CaCuO2(110) surface in Cmmm, slab thickness = 18.9 Å
functional: v2-sregTM
D(E) averaged from about 0.2 eV below to about 0.2 eV above EF: 0.441 states/eV per atom

Au2CuIn(100) surface in I4/mmm, slab thickness = 4.2 Å
functional: PBEsol
D(E) averaged from about 0.2 eV below to about 0.2 eV above EF: 0.400 states/eV per atom

Ru2NiGeSi2(110) surface in P4/mmm, slab thickness = 4.2 Å
functional: r²SCAN
D(E) averaged from about 0.2 eV below to about 0.2 eV above EF: 0.472 states/eV per atom

TiNb2C(10-10) surface in P6_3/mmc, slab thickness = 8.0 Å
functional: r²SCAN
D(E) averaged from about 0.2 eV below to about 0.2 eV above EF: 1.123 states/eV per atom

Y3Pt2Ni in P21/m, (010) surface, 8.7 Å film
functional: r²SCAN
D(E) averaged from about 0.2 eV below to about 0.2 eV above EF: 0.622 states/eV per atom

HfNb2Ge, film with its surfaces parallel to the (001) planes, ~8 Å thick, indexed on the ordered crystal's axes, outermost Nb replaced by Zr
functional: HSE06
D(E) averaged from about 0.2 eV below to about 0.2 eV above EF: 0.747 states/eV per atom

Ir(311) surface, slab thickness = 13.9 Å
functional: HSE06
D(E) averaged from about 0.2 eV below to about 0.2 eV above EF: 0.783 states/eV per atom

NbCrTe5(100) surface in P2_1/m, slab thickness = 8.8 Å
functional: LDA
D(E) averaged from about 0.2 eV below to about 0.2 eV above EF: 0.751 states/eV per atom
spin polarization near the Fermi level: 33.81 %
maximum site-projected spin moment: 2.016 Bohr magnetons

Mn3Au4(110) surface in I4/mmm, slab thickness = 4.7 Å
functional: r²SCAN
remark: not the ground state
D(E) averaged from about 0.2 eV below to about 0.2 eV above EF: 0.439 states/eV per atom
spin polarization near the Fermi level: -27.58 %
maximum site-projected spin moment: 4.499 Bohr magnetons

Mg4NbPd5(110) surface in P4/mmm, slab thickness = 8.3 Å
functional: r²SCAN
D(E) averaged from about 0.2 eV below to about 0.2 eV above EF: 0.512 states/eV per atom

Y5Bi4S(110) surface in I4/m, slab thickness = 20.4 Å
functional: SOGGA
D(E) averaged from about 0.2 eV below to about 0.2 eV above EF: 0.301 states/eV per atom

IrSn4, (100) film, about 13 Å thick
functional: HSE06
remark: doubtful
D(E) averaged from about 0.2 eV below to about 0.2 eV above EF: 0.420 states/eV per atom

Ca2Pd6Sb(110) surface in C2/m, slab thickness = 9.7 Å
functional: r²SCAN
D(E) averaged from about 0.2 eV below to about 0.2 eV above EF: 0.457 states/eV per atom

Hf3Se(110) surface in Cmcm, slab thickness = 10.1 Å
functional: vdW-DF-cx
D(E) averaged from about 0.2 eV below to about 0.2 eV above EF: 0.989 states/eV per atom

Ti2Co3Ge(10-10) surface in P6_3/mmc, slab thickness = 12.5 Å
functional: HISS
remark: doubtful: the run may have ended in a false, metastable or unconverged electronic or spin state
D(E) averaged from about 0.2 eV below to about 0.2 eV above EF: 0.466 states/eV per atom

LaPt in Fm-3m
functional: vdW-DF-cx
D(E) averaged from about 0.2 eV below to about 0.2 eV above EF: 0.528 states/eV per atom
average Fermi velocity: 6.934 10⁵ m/s

WMoCrC3(11-20) surface in P3m1, slab thickness = 8.5 Å
functional: PBEsol
D(E) averaged from about 0.2 eV below to about 0.2 eV above EF: 0.519 states/eV per atom

BaYIn2(110) surface in P4/mmm, slab thickness = 13.8 Å
functional: GAM
D(E) averaged from about 0.2 eV below to about 0.2 eV above EF: 0.840 states/eV per atom

ordered In0.5Ga0.5P0.25Sb0.75(11-20) surface in R-3m, slab thickness = 9.9 Å
functional: r2SCAN+SOC
remark: doubtful
D(E) averaged from about 0.2 eV below to about 0.2 eV above EF: 0.381 states/eV per atom

Hf2N in P-3m1, (10-10) surface, 8.3 Å film
functional: r²SCAN
D(E) averaged from about 0.2 eV below to about 0.2 eV above EF: 1.062 states/eV per atom

MgPdAu6(100) surface in I4/mmm, slab thickness = 4.0 Å
functional: r²SCAN
D(E) averaged from about 0.2 eV below to about 0.2 eV above EF: 0.442 states/eV per atom

Ag3In(001) surface in Pmmn, slab thickness = 15.3 Å
functional: TM
D(E) averaged from about 0.2 eV below to about 0.2 eV above EF: 0.275 states/eV per atom

LaYPd2In4(010) surface in Amm2, slab thickness = 11.4 Å
functional: HSE06
remark: doubtful
D(E) averaged from about 0.2 eV below to about 0.2 eV above EF: 0.401 states/eV per atom

Zr5Cu2Al(100) surface in I4/mmm, slab thickness = 10.7 Å
functional: BEEF-vdW
D(E) averaged from about 0.2 eV below to about 0.2 eV above EF: 1.091 states/eV per atom